Simulation summary

| formula | space group | case | functional | remark | result | measured |
|---|---|---|---|---|---|---|
| cubic Co$_{4}$Si$_{3}$ | Im$\bar{3}$m | - | r2SCAN | - | energy of formation -0.3 eV/atom | - |
| SrCo2NbN3 | Cmmm | - | r2SCAN | the magnetic order is undecided | net moment 0.5 μB/atom | - |
| Fe3Co3Ga2 | Amm2 | - | r2SCAN | - | volume 12 Å³/atom | - |
| tetragonal CrMoTaC | P4/nmm | - | r2SCAN | - | largest atomic moment 2.92 μB | - |
| monoclinic Mn$_{2}$GaAlAs$_{4}$O$_{16}$ | C2 | - | r2SCANh | - | volume 15 Å³/atom | - |
| monoclinic GaInNi$_{2}$O$_{5}$ | P2$_{1}$/c | - | r2SCAN+U | - | energy of formation -1.6 eV/atom | - |
| Cu2FeGa3O8 | C2/m | - | r2SCAN+U | - | largest atomic moment 4.01 μB; magnetisation 0.00 T; lead of parallel spins over the best other order -6.6 meV per magnetic atom | - |
| hexagonal perovskite Ta$_{4}$Ba$_{5}$O$_{15}$ | - | (10$\bar{1}$3) facet | r2SCAN | - | surface energy 0.9 J/m2 | - |
| orthorhombic CaSr$_{2}$H$_{6}$ | Pnma | - | r2SCAN | - | volume 14 Å³/atom | - |
| Sc3FeCo2 | P4/mmm | - | r2SCAN | - | volume 16 Å³/atom | - |
| orthorhombic Ca$_{3}$GeS | Cmcm | - | r2SCAN+rVV10 | - | bulk modulus 45 GPa | - |
| hexagonal Ga$_{3}$CuO$_{5}$ | P6$_{3}$/mmc | - | r2SCAN | - | energy of formation -1.8 eV/atom | - |
| rhombohedral Bi$_{2}$SiTe$_{5}$ | R$\bar{3}$m | - | r2SCAN+rVV10 | - | volume 31 Å³/atom | - |
| orthorhombic FeO$_{3}$ | Imma | - | HSE06 | - | computed band gap 0.0 eV | - |
| monoclinic AlRu$_{3}$Sb$_{4}$ | P2/m | no spin | r2SCAN+rVV10 | - | volume 19 Å³/atom | - |
| tetragonal OsFeO$_{4}$ | P$\bar{4}$2$_{1}$m | - | r2SCAN+U | - | net moment 0.0 μB/atom | - |
| monoclinic Si$_{3}$O$_{4}$N$_{2}$H$_{2}$ | C2/c | - | the RPA on the volume (on r2SCAN's orbitals) | - | volume by the RPA 10.96 Å³ per atom | - |
| triclinic WFe$_{2}$Cu$_{2}$S$_{5}$ | P$\bar{1}$ | - | r2SCAN+rVV10 | - | density 5.65 g/cm³; energy above competing phases 91 meV/atom; cohesive energy 4.70 eV/atom; states at Fermi level 0.17 per eV per atom | - |
| rhombohedral Mn$_{2}$TaC$_{2}$ | R$\bar{3}$m | - | r2SCAN | - | energy of formation -0.2 eV/atom | - |
| trigonal CuGeC | P3 | - | r2SCAN | - | energy of formation 0.1 eV/atom | - |
| cubic WInO$_{3}$ | Pm$\bar{3}$m | - | r2SCAN | - | energy of formation -1.7 eV/atom | - |
| trigonal Cu$_{5}$YO$_{4}$ | P$\bar{3}$m1 | - | r2SCAN | - | energy of formation -1.0 eV/atom | - |
| chalcopyrite ZnSiAs$_{2}$ | I$\bar{4}$2d | - | r2SCAN+rVV10 | - | net moment 0.0 μB/atom | - |
| CsRb3CaCr3Br6Cl6 | P1 | - | r2SCAN+rVV10 | - | density 3.67 g/cm³; energy above competing phases 18 meV/atom; cohesive energy 3.51 eV/atom | - |
| orthorhombic PdVGe | Pnma | - | PBEsol | - | volume 14 Å³/atom | - |
| orthorhombic CuCaO$_{2}$ | Cmmm | - | HSE06 | - | computed band gap 2.9 eV | CuCaO2 (P4/mmm): band gap = 1.5 eV |
| monoclinic IrGa$_{2}$O$_{5}$ | C2/c | - | r2SCAN | - | density 8.27 g/cm³; energy above competing phases 87 meV/atom; cohesive energy 4.95 eV/atom | - |
| tetragonal Cu$_{2}$Nd$_{2}$O$_{5}$ | P4$_{2}$/m | - | r2SCAN+U | 4f moments left out | net moment 0.0 μB/atom | - |
| triclinic CoSbF$_{6}$ | P$\bar{1}$ | - | r2SCAN+U+rVV10 | - | density 4.46 g/cm³; energy above competing phases 47 meV/atom | - |
| YGe3N5 | P-6m2 | - | r2SCAN | - | net moment 0.0 μB/atom | - |
| orthorhombic LaInO3 | Pnma | - | r2SCAN | - | bulk modulus 159 GPa | - |
| Ta2VO7 | Cc | - | r2SCAN+U+rVV10 | the magnetic order is undecided | largest atomic moment 0.79 μB; magnetisation 0.10 T; lead of parallel spins over the best other order 0.0 meV per magnetic atom | - |